First-principles data

r²SCAN+rVV10 with HSE06 band edges run on Pnma PdSi(011) on I4/mmm Ba2SnO4(001) (remark: this method failed a lab check: a barrier's change between two metals on one substrate) finished: Schottky barrier to the conduction band = 0.858 eV, Schottky barrier to the valence band = 3.56 eV
r²SCAN+rVV10 with HSE06 band edges run on 2D heterostructure SiH/Bi2Te2S finished: conduction band offset Ec(top layer) − Ec(bottom layer) = 2.26 eV